Compound	Space group	System	Theory	Remark	Result
Sc3P2Te	P63/mmc	-	PBEsol + SOC	-	electrical resistivity along the a axis at 300 K 12 μΩ-cm; ρ_c(300 K) 450 μΩ-cm
Er3BeCrS7	P63	at 600 K	r²SCAN	-	κ_L along a 0.73 W/(m·K); phonon thermal conductivity along b 0.73 W/(m·K); c-axis phonon thermal conductivity k_ph 1.5 W/(m·K)
Ba2Si	Pnma	-	r²SCAN	-	mean phonon frequency 102 cm^-1; Debye temperature θ_D from the average phonon frequency 195 K; widest phononic band gap 45 cm^-1; ZPE 19.0 meV per atom; specific heat c_v at 298 K 0.241 J/g·K
RbBe2(BO3)F2	R-3c	holes	HSE06 + SOC	-	(S²σ/τ)_max at T = 300 K 15 ×10¹⁰ W/(m K² s); (S²σ/τ)_max at T = 600 K 23 ×10¹⁰ W/(m K² s); (S²σ/τ)_max at T = 900 K 26 ×10¹⁰ W/(m K² s)
CrHf3Se8	R-3m	for T = 300 K	r2SCAN+rVV10	-	cutoff frequency for 50% of the phonon heat transport in 100 nm grains 38 cm^-1; cutoff frequency for 90% of the phonon heat transport in 100 nm grains 79 cm^-1
Ba3Er2Cu2PtO10	C2/m	for T = 300 K	r²SCAN	-	phonon thermal conductivity in the a direction inside one 100 nm grain 2.7 W/(m·K); grain-interior phonon thermal conductivity parallel to b at 100 nm grain size 3.0 W/(m·K); κ_L ∥ c (within one 100 nm grain) 2.6 W/(m·K)
hexagonal ZrO	P-62m	at 300 K	r²SCAN	-	phonon frequency below which 50% of the heat is carried 120 cm^-1; phonon frequency below which 90% of the heat is carried 211 cm^-1
Ca2SnO4	Cmce	hole transport	r2SCAN + SOC	-	Seebeck coefficient at 600 K and a carrier concentration of 1e+18 cm⁻³ 859 μV K⁻¹; Seebeck coefficient at 600 K and a carrier concentration of 1e+19 cm⁻³ 660 μV K⁻¹; Seebeck coefficient at 600 K and a carrier concentration of 1e+20 cm⁻³ 462 μV K⁻¹; Seebeck coefficient at 600 K and a carrier concentration of 1e+21 cm⁻³ 266 μV K⁻¹
Ba6OSe3S2	C2/m	hole transport	HSE06 + SOC	-	Seebeck coefficient at 900 K and a carrier concentration of 1e+18 cm⁻³ 727 μV K⁻¹; Seebeck coefficient at 900 K and a carrier concentration of 1e+19 cm⁻³ 530 μV K⁻¹; Seebeck coefficient at 900 K and a carrier concentration of 1e+20 cm⁻³ 336 μV K⁻¹; Seebeck coefficient at 900 K and a carrier concentration of 1e+21 cm⁻³ 167 μV K⁻¹
BaCrTeO6	C2	-	r2SCAN and HSE06	signs depend on the cell's orientation	piezoelectric stress coefficient e14 0.16 C/m²; piezoelectric stress coefficient e16 0.57 C/m²; piezoelectric stress coefficient e21 -0.05 C/m²; piezoelectric stress coefficient e22 0.43 C/m²; piezoelectric stress coefficient e23 0.17 C/m²; piezoelectric stress coefficient e25 0.05 C/m²
Ba2HfO4	I4/mmm	for T = 300 K	r²SCAN	-	phonon frequency below which 50% of the heat is carried 57 cm^-1; phonon frequency below which 90% of the heat is carried 300 cm^-1
Cs2NaMn(CN)6	P21/c	-	r²SCAN	-	ω_max 2179 cm^-1; mean phonon frequency 474 cm^-1; Debye temperature θ_D from the average phonon frequency 908 K; widest phononic band gap 1593 cm^-1; ZPE 88.1 meV per atom; specific heat c_v at 298 K 0.609 J/g·K